Q: What does HSE06 give for the (101) surface of ThNCl (P4/nmm) (10.5 Å film)?
A: The conduction band minimum below the vacuum level is 1.90 eV.

Q: What does r²SCAN+SOC give for a (11-20)-oriented surface of NbW2AlN4 (P3m1) (thickness t = 4.5 Å)?
A: The conduction band minimum below the vacuum level is 3.34 eV.

Q: What does PBEsol+D3(BJ) give for a nanosheet of In2S2Se?
A: The conduction band minimum below the vacuum level is 5.89 eV.

Task: estimate the r²SCAN+D3(BJ)-ATM+SOC result for a nanosheet of Sn3S5Se (P31m) (1 layer thick) (remark: doubtful).
Answer: conduction band minimum below the vacuum level 5.04 eV